| Formula | System | Method | Remark | Result |
|---|---|---|---|---|
| amorphous HfO2 with 6.7 OH per nm² | reaction O-H* + ZnEt2 → O-ZnEt* + C2H6 (ZnEt2 = diethylzinc) at a full inhibitor layer of (dimethylamino)trimethylsilane (bound by SiMe3(NMe2) + H* → SiC3H9* + C2H7N; 2.5 per nm²), less one molecule per cell,, 1.19 nm² cell, gas at 10 Pa | transition-state theory on optB88-vdW//r2SCAN+rVV10 | not checked against measurements; one patch of a glass that a learned potential made; with estimated vibrations | Arrhenius activation energy of the reaction from the adsorbed state at 250 °C 0.31 eV; log10 of the surface reaction rate constant relative to the adsorbed state, k in s⁻¹, T = 250 °C 10.2; base-10 logarithm of the reverse rate coefficient in s⁻¹ at 250 °C -1.0; E_a,des of the gaseous product at 250 °C (Arrhenius) 0.34 eV; common logarithm of k_des in s⁻¹ for the volatile product at 250 °C 11.4; log10 of the reactive sticking coefficient at 250 °C 0.0 |
| clean (0001) surface of ruthenium | reaction Ru(EtCp)2 → C14H17Ru* + H* (by C-H scission; Ru(EtCp)2 = bis(ethylcyclopentadienyl)ruthenium) at a full inhibitor layer of benzenethiol (bound by PhSH → C6H5S* + ½ H2; 1.9 per nm²), less one molecule per cell,, in-plane cell area 1.57 nm², pressure of the gas 10 Pa | transition-state theory on r2SCAN+rVV10 | not checked against measurements; an unconfirmed saddle; the inhibitors move aside, over an unknown barrier; with estimated vibrations | Arrhenius activation energy of the reaction from the adsorbed state at 250 °C 0.68 eV; log10(ν / s⁻¹) of the reaction out of the adsorbed state at 250 °C 13.1; log10 of the surface reaction rate constant relative to the adsorbed state, k in s⁻¹, T = 250 °C 6.6; base-10 logarithm of the reverse rate coefficient in s⁻¹ at 250 °C 6.3; log10 of the reactive sticking coefficient at 250 °C 0.0 |
| OH-terminated amorphous SiO2 (4.1 OH nm⁻²) | reaction O-H* + HfCl4 → O-HfCl3* + HCl at a full inhibitor layer of (dimethylamino)dimethyl(3,3,3-trifluoropropyl)silane (bound by SiMe2(C2H4CF3)(NMe2) + H* → SiC5H10F3* + C2H7N; 2.1 per nm²), less one molecule per cell,, in-plane cell area 1.45 nm², pressure of the gas 10 Pa | transition-state theory on ωB97M-V//r2SCAN+rVV10 | not checked against measurements; one patch of a glass that a learned potential made; the slab has a lower form; with estimated vibrations | Arrhenius activation energy of the reaction from the adsorbed state at 250 °C 0.75 eV; log10 of the surface reaction rate constant relative to the adsorbed state, k in s⁻¹, T = 250 °C 5.9; base-10 logarithm of the reverse rate coefficient in s⁻¹ at 250 °C 8.9; E_a,des of the gaseous product at 250 °C (Arrhenius) 0.33 eV; common logarithm of k_des in s⁻¹ for the volatile product at 250 °C 12.4; log10 of the reactive sticking coefficient at 250 °C -2.0 |
| bare TiN(100) slab | reaction Ru(tmm)(CO)3 → Ru(tmm)(CO)2* + CO* (Ru(tmm)(CO)3 = tricarbonyl(trimethylenemethane)ruthenium) at a full inhibitor layer of phenol (bound by phenol → C6H5O* + ½ H2; 5.6 per nm²), less one molecule per cell,, in-plane cell area 1.78 nm², pressure of the gas 10 Pa | transition-state theory on rev-vdW-DF2//r2SCAN+rVV10 | not checked against measurements; from a constrained structure, not a true saddle; with estimated vibrations | Arrhenius activation energy of the reaction from the adsorbed state at 250 °C 4.64 eV; log10 of the surface reaction rate constant relative to the adsorbed state, k in s⁻¹, T = 250 °C -33.4; log10 of the reactive sticking coefficient at 250 °C -45.1 |
| bare W(110) | reaction Hf(NMe2)4 → C8H23HfN4* + H* (by C-H scission; Hf(NMe2)4 = tetrakis(dimethylamido)hafnium) at a full inhibitor layer of benzoic acid (bound by PhCOOH → C7H5O2* + ½ H2; 2.0 per nm²), less one molecule per cell,, 1.48 nm² cell, gas at 10 Pa | transition-state theory on r2SCAN+rVV10 | not checked against measurements; with estimated vibrations | Arrhenius activation energy of the reaction from the adsorbed state at 250 °C 0.30 eV; log10(ν / s⁻¹) of the reaction out of the adsorbed state at 250 °C 13.1; log10 of the surface reaction rate constant relative to the adsorbed state, k in s⁻¹, T = 250 °C 10.2; base-10 logarithm of the reverse rate coefficient in s⁻¹ at 250 °C 8.2; log10 of the reactive sticking coefficient at 250 °C 0.0 |
| clean (111) surface of copper | reaction RuCpEt(CO)2 → Ru(C5H5)Et(CO)* + CO* (RuCpEt(CO)2 = dicarbonyl(cyclopentadienyl)(ethyl)ruthenium) at a full inhibitor layer of butanethiol (bound by BuSH → C4H9S* + ½ H2; 6.1 per nm²), in-plane cell area 1.48 nm², pressure of the gas 10 Pa | transition-state theory on rev-vdW-DF2//r2SCAN+rVV10 | not checked against measurements; a surface atom is drawn up, over an unknown barrier; from a constrained structure, not a true saddle; its electronic state is in doubt; with estimated vibrations | Arrhenius activation energy of the reaction from the adsorbed state at 250 °C 3.73 eV; log10 of the surface reaction rate constant relative to the adsorbed state, k in s⁻¹, T = 250 °C -23.7; log10 of the reactive sticking coefficient at 250 °C -39.3 |